| Crystal | Symmetry | Theory | Result |
|---|---|---|---|
| MgAlSiN3 | P21 | DFT-PBEsol | calculated least direct gap 4.29 eV |
| K11Na10Cl21 | C2/m, No. 12 | r2SCAN+rVV10 | calculated least direct gap 5.61 eV |
| BaBeSiO4 | P31c, No. 159 | DFT-HSE06 | calculated least direct gap 6.39 eV |
| Li2ZnO2 | P-4m2, No. 115 | DFT-HSE06 | calculated least direct gap 4.44 eV; density 3.91 g/cm³; energy above competing phases 89 meV/atom |